anatase TiO2 with 2 Hf for Ti in 8 formula units, one quasi-random cell, stress-free, space group C2/m, the ideal anatase cell's axes a ≤ b by PBEsol on r2SCAN+rVV10 geometries (remark: not checked against measurements; functionals give different space groups) -> average Born effective charge of Ti along the a axis 6.39 e, mean Ti BEC along b 6.21 e, site-averaged BEC of Ti along c 5.38 e, average Born effective charge of Hf along the a axis 5.79 e, mean Hf BEC along b 5.96 e, site-averaged BEC of Hf along c 5.60 e
amorphous InGaZnO₄ with a low mass density of 5.53 g cm⁻³, O atom (bonded to 3 Ga; 3.78 Å from the defect) at interstitial H (charge +1; as a hydroxyl; nearest metals Ga at 2.4 Å, In at 2.7 Å, Ga at 2.8 Å, Zn at 2.9 Å and In at 3.5 Å) by r²SCAN (remark: not checked against measurements; a learned potential made the glass; without the cell's charged background, about 0.2 eV higher per unit of positive charge; with the core hole its sign may differ) -> initial-state O 1s binding energy relative to the average for oxygen in the defect-free film 0.18 eV, initial-state chemical shift of the O 1s XPS binding energy from the same atom's defect-free value -0.23 eV
[SnF₂(H₂O)₄]²⁺(aq), octahedral, spin multiplicity 1 by ωB97M-V/SMD//B3LYP-D4 with no outer waters -> tin–fluorine Wiberg bond order (WBO) 0.56, lowest Sn–OH2 Wiberg bond index 0.39, largest Sn–water Wiberg bond order 0.40
perovskite-type SrTiO₃ in which barium replaces 4 of the strontium atoms in 8 formula units, one quasi-random cell, (001) film at +3% biaxial strain, space group Ama2 by r2SCAN+rVV10 (remark: not checked against measurements; for one orientation of the dopants) -> theoretical band gap Eg 2.73 eV
Pmmn Cu3Al(100) with one adsorbed N atom per cell, 92 Å² surface cell, with the a axis shorter than b by r2SCAN + Boltzmann transport (remark: this method missed its lab check on pure metals) -> diffusivity of surface scattering, 1 - p (0 if perfectly specular) 0.548, resistivity size-effect coefficient per surface, Δρ × t, thick-film limit, average over current directions 9.18 μΩ cm nm, Δρ·d per surface, thick-film limit, I ∥ [001] 8.53 μΩ cm nm, Δρ·d per surface, thick-film limit, I ∥ [010] 9.82 μΩ cm nm, diffuse scattering cross section per defect 40.8 Å², surface-defect resistivity increase times thickness, referred to the clean surface, per 1 nm⁻² of defects 6.82 μΩ cm nm
LuOs2 (P63/mmc) by GGA-PBEsol (remark: not checked against measurements) -> AFS (sum of spin-up and spin-down) 30.0 Å⁻², average Fermi velocity 3.51 ×10⁵ m/s, density of states at the Fermi level 1.01 states/(eV atom)
magnesium at the coincidence interface joining Cu(111) to bcc Ta(110), solute coverage 1 atom per 0.78 nm², 14:10 coincidence cell, 10.2° rotation, Ta strained 3.1% and -2.7% by r²SCAN (remark: this method missed its lab check; an idealized interface, with no sites tried inside the Ta; the conductor would break within itself first) -> effect of solute on work of separation, per solute atom, Rice-Wang (positive = cohesion-enhancing, negative = embrittling), Ta-side fracture surface carrying the solute -0.21 eV, change in work of separation per area for cleavage that leaves the solute on tantalum -0.04 J/m2
a stack of amorphous HfO2 on amorphous In2O3, interface 2 by HSE (remark: one small model of the interface; this method missed its lab check) -> valence-band-edge difference, amorphous In₂O₃ minus amorphous HfO₂ 0.00 eV, conduction band minimum of amorphous HfO₂ relative to the conduction band minimum of amorphous In₂O₃ 3.52 eV
cubic Ta (Im-3m), [001] step on the (110) surface, stepped (320) face without reconstruction, monolayer steps, 11.6 Å terrace width, mean of the 10-coordinate Ta atoms counting bonds up to 3.41 Å by GGA-PBEsol -> outward displacement from the bulk position normal to the vicinal surface -0.09 Å, mean signed deviation of bond lengths from their bulk values -1.4 %, occupied d-band center relative to the Fermi level -1.58 eV
a-SiO₂ (4.1 OH/nm²), reaction O-[C5H13O2Si]* + RuCp2 → O-Ru(C5H5)* + [C5H13O2Si]C5H5 (RuCp2 = bis(cyclopentadienyl)ruthenium) at a full inhibitor layer of trimethoxy(propyl)silane (bound by Si(nPr)(OMe)3 + H* → SiC5H13O2* + CH4O; 2.8 per nm²), less one molecule per cell,, 1.45 nm² surface unit cell by r2SCAN+rVV10 (remark: not checked against measurements; one patch of a glass that a learned potential made; the slab has a lower form) -> reaction energy from the separated reactants to the adsorbed products 2.94 eV
missing O atom with 2 H atoms added, near the boundary of amorphous HfO₂ on amorphous InGa₃Zn₂O₈, distance from interface 1 into the amorphous InGa₃Zn₂O₈: 6.3 Å by HSE (remark: one site in one model; the passivant doesn't stay bonded at the defect; a nearby site is lower; a lower state of another sort isn't counted; not checked against measurements) -> binding energy, positive = bound, referenced to 2 separate H interstitial atoms 4.9 Å into the amorphous InGa₃Zn₂O₈, at EF = EC(a-InGa₃Zn₂O₈) -1.03 eV
TiN (100), bare, reaction IiPr → C9H15N2* + H* (by C-H scission, on the surface's metal atoms; IiPr = 1,3-diisopropylimidazol-2-ylidene), 1.16 nm² surface unit cell, gas-phase pressure of 10 Pa by transition-state theory on rev-vdW-DF2//r2SCAN+rVV10 (remark: this method missed its lab check on sticking probabilities; assumes that the H is carried off; crowded by its periodic images) -> base-10 logarithm of the per-site net rate in s⁻¹ at 150 °C, assuming no competing reactions -6.0, base-10 logarithm of the per-site net rate in s⁻¹ at 250 °C, assuming no competing reactions -2.6, base-10 logarithm of the per-site net rate in s⁻¹ at 350 °C, assuming no competing reactions -1.9, base-10 logarithm of the per-site net rate in s⁻¹ at 450 °C, assuming no competing reactions -1.8
clean anatase TiO₂(101) surface, ordered monolayer of the thiol C4H10S (R-SH → RS* + H*, R = butyl, H* on a surface anion) by optB88-vdW on rev-vdW-DF2 geometries (remark: not checked against measurements; a small difference, which magnifies errors; at one density or more, protons moved, so the layer isn't quite the equation's product) -> differential reaction energy per molecule from 2.58 to 3.45 molecules/nm² (negative = favorable) -0.9 eV, differential reaction energy per molecule from 3.45 to 5.17 molecules/nm² (negative = favorable) -1.2 eV
gaseous RhCp(CO)(py), name: carbonyl(cyclopentadienyl)(pyridine)rhodium by ωB97X-D3(BJ) -> shortest Rh–C bond length (central atom to ligand) 1.828 Å, longest centre–ligand distance r_max(Rh–C) 2.306 Å, rhodium–nitrogen distance 2.093 Å, C–Rh–Cp bond angle 138 °, bond angle ∠(C–Rh–N) 91 °, ∠(Cp_cent–Rh–N) 131 °
hexagonal TaN (P-6m2), interstitial oxygen atom, H₂O and H₂ partial pressures of 1 bar each, compound formation neglected by r²SCAN (remark: not checked against measurements) -> base-10 logarithm of the solid solubility of oxygen at 100 °C in atoms per matrix atom -35.9, base-10 logarithm of the solid solubility of oxygen at 400 °C in atoms per matrix atom -21.1, base-10 logarithm of the solid solubility of oxygen at 800 °C in atoms per matrix atom -14.2
a free-standing (11-20) film of 6 cation layers cut from α (corundum, R-3c) Al2O3, indexed on a 4.8 × 4.8 × 13.0 Å cell, with 2 H2O taken up on each face per 36 Å² cell by LDA on r2SCAN+rVV10 geometries (remark: not checked against measurements) -> total energy referenced to the bulk alpha phase (corundum structure, R-3c) and isolated H₂O molecules (T = 0 K) 46.4 meV per cation
gas-phase dissociative ionization e⁻ + MgCl(OEt) → MgCl + OEt⁺ (rearranged) + 2 e⁻ by ωB97M-V//ωB97X-D3(BJ) (remark: not checked against measurements) -> 0 K thermochemical threshold energy 10.29 eV
antipolar orthorhombic (Pbca) Hf0.5Zr0.5O2 with Ce on 6.25% of the cation sites, clamped to the polar phase's (001) plane at +1% biaxial strain, in its own lowest orientation, one quasi-random Hf15Zr15Ce2O64 cell by HSE06 on r2SCAN+rVV10 geometries (remark: not checked against measurements) -> theoretical band gap Eg (counting any defect levels) 4.09 eV
dissociation of adsorbed SiHCl₃ into adsorbed SiCl₃ and H on O-covered, Si-terminated tetragonal MoSi₂(112) (12.1 O nm⁻²), 1.24 nm² surface supercell by r2SCAN+rVV10//rev-vdW-DF2 (remark: not checked against measurements; the surface itself rearranges; the layer rearranges into a lower form than its reference; the layer has a lower arrangement that the search missed; may include a further rebuilding of the surface) -> surface reaction energy ΔE, each adsorbate in its own cell -0.52 eV
non-crystalline In–Ga–Zn oxide with [In]:[Ga]:[Zn] = 5:1:6, O atom (bonded to 1 In and 3 Zn at 1.92 to 2.09 Å), non-defective cell, melt-quench realization 3 by LAK on r2SCAN geometries (remark: such values missed their lab check; a learned potential made the glass) -> ¹⁷O quadrupolar coupling constant C_Q -2.10 MHz
near-interface V_O, amorphous HfO₂ on 1L WSe₂, site in the amorphous HfO₂ film, 4.2 Å off interface 2, CN = 3 (Hf) by HSE06+D3(BJ) (remark: one site in one model) -> total spin magnetization in charge state 0 0.00 Bohr magnetons, closest Hf–Hf distance across the vacancy at charge 0 3.17 Å
amorphous In-Zn oxide (In:Zn = 1:1), O atom (neighbours Zn at 2.04 Å (which has 4 O), Zn at 2.07 Å (4 O), In at 2.15 Å (5 O), In at 2.21 Å (6 O); 2.74 Å from the defect) at an O vacancy (charge 0; the missing O was bonded to 2 In and 2 Zn; nearest metals Zn at 1.6 Å, In at 2.0 Å, Zn at 2.1 Å, In at 2.3 Å and Zn at 3.4 Å) by LAK ΔSCF on r2SCAN geometries (remark: not checked against measurements; a learned potential made the glass; it may ionize in a larger cell) -> oxygen 1s core-level binding energy minus its mean value in the film without defects -0.18 eV
a free-standing (0001) film of 6 cation layers cut from wurtzite (P63mc) AlN, 2×2 cell, with 2 × (NH2⁻ added on the positive face and H⁺ added on the negative face) per 33 Å² cell by r2SCAN+rVV10 (remark: not checked against measurements) -> polar displacement at the film center normalized to the bulk value (along the bulk polar direction) 81 %, mid-film cation–anion polar displacement (in-plane magnitude) 0.000 Å, out-of-plane cation displacement relative to the anions at the slab centre (towards the positive face) 0.474 Å
TiRuGe (Ima2), axes c < a < b by r²SCAN -> length of lattice vector a 7.188 Å, b-axis lattice constant 11.317 Å, c lattice constant 6.558 Å